DFT results

Crystal, System, Theory, Remark, Result
"hydroxylated monoclinic HfO2(001), with 7.6 bridging OH per nm²", "band of the O-H stretch of hydrogen-bonded OH bonded to two Hf (2 modes per cell) at the reacting site before the step O-H* + SiMe3(NMe2) → O-SiMe3* + HNMe2, 1.1 nm² cell", GGA-PBEsol, not checked against measurements, "infrared intensity (per cell, field normal to the surface) 4.8 km/mol"
β-Si3N4(0001) surface terminated with 6.0 NH2 and 6.0 NH per nm², "band of the Si-N stretch of NH2 bonded to Si (mixed with the motion of the slab's own bonds; 2 modes per cell) at the reacting site before the step N-H* + Hf(MeCp)2Me(OMe) → N-Hf(MeCp)2(OMe)* + CH4, simulation cell of 1.5 nm²", GGA-PBEsol, "not checked against measurements; rough, from few k-points", "infrared intensity (per cell, summed over both in-plane directions) 200 km/mol"